SevenNet-0 (machine-learned potential) run on Co₂Pt₅Ni₅ (C2/m, monoclinic) finished: volume = 13.0 Å³ per atom
revTPSS run on BaP₃ (P2₁/c, monoclinic) finished: volume = 24.9 Å³ per atom
SG4 run on YHfFe₂CGe₂ (Cm, monoclinic) finished: volume = 14.6 Å³ per atom
DFT-r2SCAN run on USn (R3̄m, rhombohedral) finished: volume = 23.9 Å³ per atom